Computed values

Within DD-RSH-CAM, interstitial Ru in α-GeSe (space group Pnma) (remark: a lower state may be missing; less sure for a partly filled d or f shell; a charge may not be stable; this method missed its lab check) is found to have a transition level above valence band (+2/+1) of 0.60 eV, a transition level below conduction band (+2/+1) of 0.69 eV, a transition level above valence band (+1/0) of 0.62 eV, a transition level below conduction band (+1/0) of 0.68 eV, a transition level above valence band (0/-1) of 0.80 eV and a transition level below conduction band (0/-1) of 0.49 eV.
Within r2SCAN+rVV10, Nb on W's site beside N on Se's site in free-standing monolayer 2H-WSe2 (remark: such values missed their lab check) is found to have a transition level above valence band (0/-1) of 0.69 eV, a transition level below conduction band (0/-1) of 1.01 eV, a transition level relative to the vacuum level (0/-1) of -4.66 eV, a transition level above valence band (-1/-2) of 1.66 eV, a transition level below conduction band (-1/-2) of 0.04 eV and a transition level relative to the vacuum level (-1/-2) of -3.68 eV.